DFT results

DFT-LDA run on ZnSe [R3m], (11-20) surface, 8.0 Å film finished: ionization potential = 6.15 eV [experimental value: ZnSe (phase not stated): ionisation energy = 6.82 eV (photothreshold)]
r²SCAN run on monoclinic Rh₄Mo [No. 12] finished: lattice constant a = 8.546 Å, lattice constant b = 3.837 Å, lattice constant c = 6.043 Å
r²SCAN run on triclinic Al₃In₃P₂Sb₄ [No. 1], neutral phosphorus-on-aluminum antisite (site 1 of 3), 24-atom cell finished: calculated gap between filled and empty levels = 0.132 eV
GGA-PBEsol run on cubic CuNi₄Se₈ [No. 216] finished: calculated band gap = 0.00 eV